Li2InVF6 in P1 was studied in r²SCAN+U, where its width of the fully spin-polarized energy window below the VBM equals 0.64 eV and its fully spin-polarised energy range at the bottom of the conduction band equals 1.24 eV.

monoclinic vanadium(IV) fluoride in C2/m, monoclinic was studied in r²SCAN+U+rVV10, where its width of the fully spin-polarized energy window below the VBM equals 2.02 eV and its fully spin-polarised energy range at the bottom of the conduction band equals 0.72 eV.